Q: What does HSE06 at r2SCAN's lattice give for a pair made of a C interstitial and Bi at a substitutional site (C(i)–Bi(Si)) in diamond cubic elemental silicon [Fd-3m] (charge +1, Cs symmetry, local vibrational mode: the 3rd highest of 3, mostly of atoms other than the defect's C)?
A: The harmonic frequency calculated in the 64-atom host supercell with one k-point is 549 cm^-1.